| Formula | Space group | Case | Method | Computed band gap [eV] |
|---|---|---|---|---|
| Cu2HfP2 | P-3m1 | at 2 GPa | DFT-HSE06 | 0.00 |